Calculations on Nb₂PdPt₃ [Pmm2, #25] with DFT-r2SCAN yield an avg. Im ε_inter for λ from 800 to 2500 nm of 24.

With DFT-r2SCAN, we obtain for Ta₃Nb₄W₂ [C2/m, #12] a reflectance (λ = 450 nm) of 51 %, a reflectance (λ = 550 nm) of 53 %, a reflectance (λ = 633 nm) of 54 % and a reflectance (λ = 650 nm) of 54 %.

With DFT-r2SCAN, we obtain for CsRuIO₆ [P312, #149] an electron eff. mass (ab plane) of 19 m_0 and an electron effective mass along c of 33 m_0.

With DFT-r2SCAN, we obtain for Y₂Ru₃Rh [R3̄m, #166] a volume-normalised absorption cross-section of a small spherical particle in water over 400–700 nm of 11 μm²/μm³ and a volume-normalised absorption cross-section of a small spherical particle in water over 700–1350 nm of 2.4 μm²/μm³.

With DFT-r2SCAN, we obtain for PdGe [P6₃/mmc, #194] a spectral width of the indefinite-permittivity range of 0.00 eV and an avg. Im ε_inter for λ from 800 to 2500 nm of 26.

With DFT-HSE06, we obtain for Mn3OF6 [P1] a computed Eg^dir of 1.52 eV.

Calculations on cubic HfV₂O₇ [Pa3̄, #205] with DFT-HSE06 yield a computed energy band gap of 4.14 eV.

Calculations on CaNi₂RuGa₄ [R3̄m, #166] with DFT-r2SCAN yield a cell volume per atom of 16.2 Å³ per atom.

With DFT-r2SCAN, we obtain for La2In3Al2 [C2/m] a ρλ along the worst axis of 47.1 ×10⁻¹⁶ Ω m².

Calculations on TiTe₃ [P2₁/m, #11] with DFT-HSE06 yield a computed energy band gap of 0.00 eV.

Calculations on NiH₆I₂ [C2/m, #12] with r2SCAN+rVV10 yield an energy above the ground-state hull of 96 meV per atom, a cohesive energy of 2.45 eV atom⁻¹, a density ρ of 3.22 g/cm³ and an E_form (SOC) of -0.016 eV atom⁻¹.

Calculations on CaBi₂Se₄ [R3̄m, #166] with r2SCAN+rVV10 yield a hole effective mass in the ab plane of 0.49 m_0 and a mh* along c of 1.1 m_0.